We ran r²SCAN+D3(BJ) on La3YPSbBi2 [Pm] and found that its mean density of states in a window of roughly ±0.4 eV centred on EF is 0.155 states/eV per atom and its ΔH_mix relative to La4PSbBi2 (P2/m) and Y4PSbBi2 (P2/m) is 5.663 meV per atom.
We ran r²SCAN+rVV10 on MgScNi4 [F-43m, cubic] and found that its mean atomic volume is 13 Å³/atom.
We ran DFT-HSE06 on Cd2SeS [P-4m2] and found that its mean atomic volume is 27 Å³/atom.
When ScZn2SbS5O [P1, triclinic] is calculated with AM05, the computed bandgap is 0.4 eV.
We ran DFT (LDA) on CsKS [R-3m, rhombohedral] and found that its lowest zone-center optical phonon frequency (negative if imaginary) is 45.79 cm⁻¹.
We ran PET-OMat-S (machine-learned potential) on CaCu2P [I-4m2, tetragonal] and found that its bulk modulus B is 73 GPa.
When Ba2RuZnN [P4/mmm, tetragonal] is calculated with PBEsol+DMFT, the largest long-lived d-shell local moment in the paramagnetic state is 0.045 Bohr magnetons, the maximum equal-time d-shell moment is 1.457 Bohr magnetons and the quasiparticle mass enhancement factor m*/mb is 1.072.
When Rb2TiCl4Br2 [I4/mmm, tetragonal] is calculated with DFT (LDA), the mean atomic volume is 26 Å³/atom.